First-principles data

r²SCAN run on cubic LiTaIrAl (space group #216), P = 12 GPa finished: calculated band-gap energy = 0.6 eV
r²SCAN run on hexagonal LuIr2Al3 (space group #191) finished: formation energy = -0.9 eV per atom
PET-OMat-S (machine-learned potential) run on tetragonal LaRhSiN (space group #129) finished: wavenumber of the lowest-lying optical phonon at the Brillouin zone centre (negative if imaginary) = 92.30 cm-1
GGA-PBEsol run on orthorhombic ordered FrAuSe0.5S0.5 (space group #38) finished: mean electronic dielectric constant ε∞ = 4.782, n∞ (orientational average) = 2.187
sX-LDA run on CsBeP (space group P63/mmc) finished: calculated minimum vertical band gap = 0.894 eV
r²SCAN run on BiCuO2 (space group P63/mmc) finished: formation energy = -0.9 eV per atom
MACE-MPA-0 (machine-learned potential) run on hexagonal Zr4SnC2Sb (space group #187) finished: incompressibility = 156 GPa
GGA-PBEsol run on Hf4AlPC2 (space group P-6m2), on the lattice of Hf4InPC2 finished: wavenumber of the lowest-lying optical phonon at the Brillouin zone centre (negative if imaginary) = 65.89 cm-1